First-principles data

rev-vdW-DF2 gives NiCl adsorbed on Si-terminated NiSi2(111) precovered with 15.6 Si per nm² (1.15 nm² cell) (remark: an adsorbed state may be short-lived) a q_ads (Bader) of -0.95 e, a work-function difference between the surface with and without the adsorbate of 0.06 eV and a maximum harmonic vibrational wavenumber of the adsorbate of 281 1/cm.

r2SCAN-D4/SMD//B3LYP-D4 predicts that the aqueous cleavage of the Si-N bond of SiCl(OH)2-NHSiH3 (a cluster model of nitride with leftover Cl) by two HF (3 extra explicit H2O, [preassociated etchant] = 1 M, associative mechanism) (remark: this method missed its lab check; ωB97M-V's Si-N barriers are far below those from measured etch rates) has a Gibbs free energy of activation ΔG‡ at 25 °C for the greatest climb from the reactants or any previously reached minimum of 43.9 kJ mol⁻¹ and a log10 of the pseudo-first-order Eyring rate constant per bond in s⁻¹ at 25 °C and 1 mol/L preassociated etchant of 5.1.

DFT-r2SCAN gives a Zn atom (bonded to 4 O; 2.83 Å from the defect) at an O vacancy with one H 3.6 Å away (charge -1; as H on metal; the missing O was bonded to 3 In and 1 Ga; the metals nearest to the vacant site are Zn at 1.5 Å, Ga at 1.6 Å, In at 2.5 Å, Zn at 2.8 Å and Zn at 3.5 Å) in amorphous 3:1:2 indium-gallium-zinc oxide (remark: such values missed their lab check; a learned potential made the glass; it may ionize in a larger cell; metals trap two of the electrons, and in HSE06 such forms are almost never as stable as charge +1) a C_Q(⁶⁷Zn) of 14.3 MHz and an EFG tensor asymmetry of 0.17.

binary-encounter-Bethe (BEB) theory on G0W0 levels//ωB97X-D3(BJ) predicts that gaseous WPhF5 (name: pentafluoro(phenyl)tungsten) (remark: not checked against measurements) has an electron collisional ionisation rate coefficient in a Maxwellian plasma with kT_e = 2 eV of 3.7e-16 m³/s, an electron collisional ionisation rate coefficient in a Maxwellian plasma with kT_e = 3 eV of 3.2e-15 m³/s, an electron collisional ionisation rate coefficient in a Maxwellian plasma with kT_e = 5 eV of 2.3e-14 m³/s and an electron collisional ionisation rate coefficient in a Maxwellian plasma with kT_e = 10 eV of 1.3e-13 m³/s.

r2SCAN+rVV10 on rev-vdW-DF2 geometries predicts that an ordered monolayer of the carboxylic acid C5H10O2 (R-COOH → RCOO* + H*, R = butyl, H* on a surface anion) on bare tetragonal SrTiO3(001), SrO-ended (remark: this kind of calculation missed its lab check) has a most favorable packing density by energy per molecule (3.3 or 4.95) of 3.30 molecules/nm².

HSE06 on r2SCAN geometries predicts that an H atom (of a hydroxyl; nearest O at 0.988 and 1.72 Å; its O has Ga at 1.92 Å (which has 5 O), Ga at 1.94 Å (4 O)) at an O vacancy holding two H (charge +2; as one H on metal and a hydroxyl; the missing O was bonded to 3 Ga; nearest metals Ga at 1.9 Å, Ga at 2.0 Å, Ga at 2.1 Å, Zn at 3.0 Å and Ga at 3.1 Å) in gallium zinc oxide (amorphous, 5 Ga per 1 Zn) (remark: such values missed their lab check, which had only other elements; a learned potential made the glass) has a C_Q(²H) of 0.220 MHz and an EFG tensor asymmetry of 0.11.

r2SCAN on HSE06 geometries gives a complex of an aluminum substitutional on silicon and a phosphorus substitutional on silicon (AlSi–PSi) in zircon-type ZrSiO₄ (charge +1, spin 1/2, about Cs symmetry, nucleus: Zr with 8 O at 2.07 to 2.30 Å, 2.23 Å from the atom with the most spin) (remark: the isotropic part is numerically unsure by about 3 MHz; the isotropic part lacks core polarization; in a test radical the isotropic part was over 25% off the all-electron value) a ⁹¹Zr isotropic hyperfine coupling constant of 7.11 MHz.

PBEsol on r2SCAN geometries predicts that an extra Ag atom in amorphous Si4O5N2 (charge 0, mean over cells) (remark: not checked against measurements; a learned potential made the glass; charge or spin leaves the guest in some cells) has an Em (10 Å, from lowest-energy site) of 1.81 eV.

B2GP-PLYP-D3(BJ)//ωB97X-D3(BJ) predicts that gaseous SeCl(NEt2) (name: chloro(diethylamido)selenium) (remark: not checked against measurements) has a vertical ionization energy of 8.49 eV, an adiabatic electron affinity (anion is a weakly bound complex of fragments) of 1.76 eV and an anion vertical detachment energy (anion consists of loosely bound fragments) of 4.20 eV.

rev-vdW-DF2 on r2SCAN+rVV10 geometries predicts that a lone H atom on a substrate-free monolayer of hexagonal BN with one vacant B site (remark: r2SCAN+rVV10 missed the one such barrier measured; the top is no saddle, but the path's highest minimum; only between two bound sites, not for getting free; leaving the opening costs more; partly strain, at r2SCAN+rVV10's lattice constant) has a penetration barrier through the sheet from the landing site of 0.00 eV.

LAK on r2SCAN geometries predicts that an O atom (bonded to 1 In and 3 Zn at 1.95 to 2.09 Å) in amorphous 1:3:6 indium-gallium-zinc oxide (quenched structure 6, no defects) (remark: such values missed their lab check; a learned potential made the glass) has a ¹⁷O quadrupole coupling C_Q (eQV_zz/h) of -2.70 MHz.

DFT-HSE06 predicts that K on Ga's site in CuAu-ordered GaAlAs2 (P-4m2) (an ordered alloy) (remark: this charge state isn't settled) has a r_min(K–As), charge state q = +2 of 2.94 Å, a Δr(K) from the lattice site, q = +2 of 0.95 Å, a r_min(K–As), charge state q = 0 of 2.86 Å, a Δr(K) from the lattice site, q = 0 of 1.04 Å, a r_min(K–As), charge state q = -1 of 2.87 Å and a Δr(K) from the lattice site, q = -1 of 0.93 Å.

DFT-r2SCAN gives an O atom (neighbours Ga at 1.85 Å (which has 4 O), Ga at 1.86 Å (4 O), Zn at 1.99 Å (4 O)) in gallium zinc oxide (amorphous, 2 Ga per 1 Zn) (quenched structure 8, no defects) (remark: not checked against measurements; a learned potential made the glass) an initial-state ΔBE(O 1s) vs. the O mean in the defect-free film of 0.15 eV.

DFT-PBEsol predicts that Al/Cu(100) (single adatom, 3% biaxial tensile strain) (remark: not checked against measurements) has an activation energy for adatom hopping along the easiest direction of 0.595 eV and an activation barrier for atomic exchange between the adatom and the surface layer of 0.431 eV.

r2SCAN ΔSCF predicts that an In atom (neighbours O at 2.09, 2.12, 2.15, 2.24, 2.28 and 2.30 Å; nearest metal Ga at 3.01 Å) in amorphous 3:2:1 indium-gallium-zinc oxide (quenched structure 4, no defects) (remark: not checked against measurements; a learned potential made the glass) has an In 3d core-level binding energy shift relative to the In average in the defect-free film of -0.14 eV.

RPBE//rev-vdW-DF2 predicts that the reaction CH3CH2OH* → CH2CH2OH* + H* on Mo(110) precovered with 5.3 I per nm² (1.12 nm² cell) (remark: not checked against measurements; the layer rearranges into a higher form than its reference, and a lower one may exist) has a reaction energy relative to isolated adsorbed species, without coadsorbate interactions of 0.69 eV.

PBEsol on rescaled r2SCAN geometries predicts that cleavage through a sheet of Se on N sites in the (10-10) plane of AlN (P63mc) (wurtzite structure, 1.62 Se per nm² or 1 per 4 primitive cells of the plane, neutral cell, cut between atomic planes 1.79 Å apart, with Al and N outermost on both sides) (remark: not checked against measurements; may depend on the slab's thickness) has a relaxed ΔW_sep per Se atom (bulk-to-surface E_seg, negative if embrittling) of -5.05 eV, a relaxed (W_sep − W_sep,pure)/W_sep,pure of -27.8 % and a relaxed work of separation W_sep (both surfaces combined) of 3.39 J m⁻².

r2SCAN with HSE06 band edges gives the silicon interstitial (Siᵢ) in luzonite Ga₀.₇₅Al₀.₂₅As (ordered alloy) (remark: a charge may not be stable; a lower state may be missing) a trap level Et − Ev (0/2−) of 1.57 eV and a trap depth Ec − Et (0/2−) of 0.10 eV.

HSE06 on r2SCAN geometries gives an In atom (neighbours O at 2.10, 2.21, 2.27, 2.27, 2.27 and 2.43 Å; H at 2.31 Å; nearest metal Zn at 3.01 Å; 2.31 Å from the defect) at an O vacancy with one H 4.1 Å away (charge 0; as H on metal; the missing O was bonded to 2 In and 1 Zn; the metals nearest to the vacant site are In at 1.8 Å, In at 1.9 Å, Zn at 2.2 Å, Zn at 2.5 Å and In at 3.5 Å) in amorphous InGaZnO4 of low density (5.24 g/cm³) (remark: a learned potential made the glass; this form is never the stable one in HSE06) a s-projected atomic spin population (PAW sphere) of 0.006 electrons, an atomic p spin population (PAW sphere) of 0.003 electrons and a d-projected spin population within the atomic PAW sphere of 0.001 electrons.

ωB97M-V/C-PCM//B3LYP-D4 predicts that the oxidative reaction between the HO₂⁻ ion and the Si–H bond of SiH(SiH₃)₂–H (a molecular model of silicon) in aqueous medium (explicit solvation by 6 extra waters, 1 molar etchant, oxidation in more than one elementary step) (remark: this method missed its lab check) has a Gibbs free energy of association of the separated reactants into the reactant complex at 25 °C of 28.0 kJ mol⁻¹, a free energy of the Si–O bond-forming transition state TS1 relative to the isolated reactants at 25 °C of 31.6 kJ mol⁻¹, a ΔG of the adduct intermediate with respect to the separate reactants at 25 °C of 18.3 kJ mol⁻¹, a relative free energy ΔG of transition state 2 (H–O formation with rupture of Si–H and O–O) at 25 °C with the separated reactants taken as zero of 84.3 kJ mol⁻¹ and a Gibbs free energy of the product complex relative to the separated reactants at 25 °C of -410.0 kJ mol⁻¹.

optB88-vdW on rev-vdW-DF2 geometries predicts that an ordered monolayer of the carboxylic acid C12H25NO2 (R-COOH → RCOO* + ½ H2, R = 11-aminoundecyl) on bare Ta(110) (4.35 molecules per nm², 1 per cell) (remark: not checked against measurements; a carboxylate has bent over, and binds through its carbon too) has an energy of reaction per attached molecule starting from the unfunctionalised substrate and the gas (negative if downhill) of -4.65 eV.

HSE06 ΔSCF on r2SCAN+rVV10 geometries predicts that a Ti atom (bonded to 4 O, and to 3 O of the surface) of intact adsorbed Ti(OMe)4 on bare α-Al2O3(0001) (coverage 0.73 per nm²) (remark: not checked against measurements; less sure, as electrons probably drifted into a level that the hole pulls down; less sure for a transition metal in a compound) has a core-level Ti 2p3/2 binding-energy shift (relative to Ti bonded to 4 O in gaseous Ti(OMe)4) of 0.97 eV.

DFT-r2SCAN predicts that a complex of a calcium substitutional on gallium and a manganese substitutional on gallium (CaGa–MnGa) in wurtzite GaN (net magnetization 4 μB (q = -1), 5 μB (q = -2)) (remark: the pair isn't bound at some charges; this method missed its lab check) has a trap level Et − Ev (−/2−) of 2.22 eV and a trap depth Ec − Et (−/2−) of 0.14 eV.

PBEsol ΔSCF on r2SCAN geometries gives an O atom (bonded to 1 Al at 1.83 Å and 2 Hf at 2.02 to 2.19 Å; bonded to the added Al; 1.9 Å into the monoclinic HfO2(010) from the electrode's outer plane) at Al on Ti's site (in the electrode's outer plane) in a stack of monoclinic HfO2(010) between TiN(001) electrodes with 7.5 more O per nm² (remark: atoms' shifts narrowly missed their lab check; one small model of the interface; the shift's zero is unsure by a few tenths of an eV) an O 1s BE shift (zero at the mean line of defect-free monoclinic HfO₂(010), 3–5.5 Å from the metal) of -0.48 eV, an initial-state O 1s binding-energy shift with respect to the mean peak position 3–5.5 Å from the metal in monoclinic HfO₂(010) without the defect of -0.42 eV and a screening part of the O 1s XPS chemical shift, measured from the mean line position 3–5.5 Å away from the metal in (010)-oriented monoclinic HfO₂ with the defect absent of -0.06 eV.

harmonic transition-state theory on rev-vdW-DF2 gives SiH₃OCH(CH₃)₂(ads) → SiH₂OCH(CH₃)₂(ads) + H(ads) on Ti₅Si₃(0001) with mixed Si/Ti termination (remark: this method missed its lab check on barriers; the saddle has no imaginary mode on a rigid slab; the program warned about an electronic state; the barrier may be too low, as DFT didn't follow the whole path; it probably has a faster way to split; the saddle is mainly another motion than the bond's breaking) a log10 of the probability of reaction per surface impingement from the gas at 300 °C of 0.0.

r2SCAN+rVV10 predicts that a polar tetragonal (P4mm) PbTiO₃(001) slab between the (001) faces of two short-circuited silver electrodes (16-cation-layer film, bottom/top termination TiO₂/PbO, fcc-Ag strained to the film lattice, abrupt monodomain model, upward polarization obtained by spontaneous switching of the downward state) (remark: not checked against measurements; the electrode is strained by up to 5.0%; sensitive to the k-mesh; a band edge is near the Fermi level in r2SCAN+rVV10, so carriers may spill into the film) has an electric flux density at the center of the film of 73.0 μC cm⁻².

HISS gives a complex of a substitutional carbon impurity and the nitrogen interstitial (C_Si–Nᵢ) in diamond cubic Si (Fd3̄m, cubic) (net magnetization 0 μB (q = +1), 1 μB (q = 0)) a ΔQ (+1/0) of 1.70 amu^½ Å and a maximum displacement of any atom between the q = +1 and q = 0 geometries of 0.29 Å.

r2SCAN on r2SCAN+rVV10 geometries predicts that a substrate-free Hf₀.₅Zr₀.₅O₂ film 6 cation layers thick, cut parallel to the (100) plane of the antipolar Pbca crystal (indices based on a 10.0 × 5.2 × 5.1 Å unit cell, alternating Hf/Zr layers, 1 extra O (peroxo) per 27 Å² on each side) (remark: not checked against measurements; the bare film is only metastable) has a reaction energy per O added to the bare film as a peroxide from O₂ (negative if favourable) of 0.086 eV.

DFT (LDA) gives O-doped wurtzite AlN with O on 6.25% of anion sites and charge-compensating vacancies on 2.08% of cation sites ((0001) film at +1% biaxial strain, Al47N45O3 cell, lowest unconstrained path found for polarization reversal in 48 formula units) (remark: not checked against measurements) an energy barrier for polarization reversal of 80.3 meV per formula unit.

PBEsol on HSE06 geometries predicts that Hg on Si's site in β-Si3N4 (P63/m) (charge -1, spin 1/2, about Cs symmetry, nucleus: Si with 4 N at 1.66 to 1.75 Å, 4.17 Å from the atom with the most spin, mean of 2 alike) (remark: the isotropic part lacks core polarization) has an A_iso(²⁹Si) of 1.86 MHz and a b(²⁹Si) (A∥ = a + 2b) of -0.71 MHz.

TASK on r2SCAN+rVV10 geometries gives antimony-doped 2H-MoS₂ (P63/mmc) at a doping concentration of 2.3×10²¹ cm⁻³ (6.25% of S sites) (ordered uncharged dopants in a bulk layered crystal, r2SCAN+rVV10-optimized lattice of the undoped material, spin-orbit effects ignored) (remark: not checked against measurements; its carriers are neither clearly free nor bound) an energy of the conduction valley at K relative to the valley between Γ and K (undoped host) of -0.072 eV.

transition-state theory with Eckart tunneling on r2SCAN-D4//ωB97X-D3(BJ) predicts that the insertion SiH₂Cl₂(g) + GeH₂(g) → GeH₃SiHCl₂(g) (remark: the same calculation in ωB97M-V missed its lab check on rates; a lower saddle may exist; overstated, as the saddle lies below the reactants; may be far slower at low pressure) has a decadic logarithm of the reaction rate constant in cm³ per molecule per second at 100 °C in the high-pressure limit of -9.5, a decadic logarithm of the reaction rate constant in cm³ per molecule per second at 200 °C in the high-pressure limit of -9.7, a decadic logarithm of the reaction rate constant in cm³ per molecule per second at 300 °C in the high-pressure limit of -10.2 and a decadic logarithm of the reaction rate constant in cm³ per molecule per second at 400 °C in the high-pressure limit of -10.6.